DFT results

crystal & symmetry & system & method & remark & maximum zone-center phonon frequency (no LO-TO splitting) [cm⁻¹] \\
\hline
orthorhombic WGe₅C₆ & C222 & - & PET-OMAD-S (machine-learned potential) & without LO-TO splitting & 777 \\
rhombohedral HfSc₂MgO₆ & R3 & - & MACE-MPA-0 (machine-learned potential) & without LO-TO splitting & 650 \\
monoclinic ZrCu₂Te₃ & C2/m & under 8 GPa pressure & MACE-MPA-0 (machine-learned potential) & without LO-TO splitting & 227 \\
CaMgC4 & Cmmm & - & PBEsol & without LO-TO splitting & 1947 \\
orthorhombic AgCuFr₂O₄ & Amm2 & uniaxially strained by +2% along [100] & r2SCAN & without LO-TO splitting & 623 \\
cubic PbSnSr₆NF & F4̄3m & - & PBEsol+D3(BJ) & without LO-TO splitting & 405 \\
MgLa3Y2 & P4/mmm & -1.5% uniaxial strain along [110] & MACE-MPA-0 (machine-learned potential) & without LO-TO splitting & 185 \\
rhombohedral SnZnCuBa & R3m & cell parameters taken from BaCuZnAl & r2SCAN & without LO-TO splitting & 230 \\
tetragonal Li₂RbCsS₂ & P4mm & - & PET-MAD-S 1.6 (machine-learned potential) & without LO-TO splitting & 380 \\
cubic NiMn₃ & Pm3̄m & - & optB86b-vdW & doubtful; without LO-TO splitting & 263 \\
trigonal Zn₃HgCd₂S₆ & P3m1 & +1% biaxial strain parallel to (101̄0) & r2SCAN & without LO-TO splitting & 334 \\
hexagonal AlGaAu₂O₄ & P6̄m2 & - & PET-OMAD-S+D3(BJ) (machine-learned potential) & without LO-TO splitting & 733 \\
tetragonal Al₄NP₂Bi & P4̄m2 & cell parameters taken from Al₄NP₂Sb & PBEsol & without LO-TO splitting & 481 \\
monoclinic AsSeBr & P2₁/m & - & HSE06+D3(BJ) & without LO-TO splitting & 274 \\
ZrGaInAl & Pmmm & - & LDA & without LO-TO splitting & 276 \\
orthorhombic HgAg₂GeSe₂Te₂ & Fmm2 & - & PBEsol & without LO-TO splitting & 236 \\